DFT results

crystal	symmetry	case	functional	remark	result
MgHfSb	P4/nmm	(001) surface, 7.3 Å film	HSE12	doubtful	near-Fermi-level density of states (DOS, window half-width ≈ 0.2 eV) 0.223 states/eV per atom
SrLa2HfO6	R3	neutral La vacancy (site 1 of 2), 40-atom cell, from the pure elements	SCAN+rVV10	doubtful: it includes the strain energy of another functional's geometry	defect formation enthalpy ΔH$_{f}$ 12.4 eV
ordered Cs$_{0.5}$K$_{0.5}$C	Pnma, orthorhombic	-	hybrid DFT (HSE06)	-	formation energy per atom 0.2 eV per atom
CoPt2Ni	Cm	Cu substituting for Ni (site 3 of 3), 1 in 12	BEEF-vdW	-	near-Fermi-level density of states (DOS, window half-width ≈ 0.4 eV) 1.236 states/eV per atom; spin polarization ratio near the Fermi energy -53.38 %; net spin magnetisation per cell 39.37 Bohr magnetons; largest single-site spin moment (m$_{max}$) 1.947 Bohr magnetons